Within PBE+D4, Au4Cl3N3 (space group C2) (remark: doubtful: the gap is so narrow that the bands may be crossed or inverted) is found to have a theoretical minimum direct energy gap of 0.508 eV.
W2Mo2S7Se (space group Cm) (+2.4% biaxial strain in the (100) plane, other dimensions held) was studied in PBE+D3(BJ), where its theoretical minimum direct energy gap equals 1.263 eV.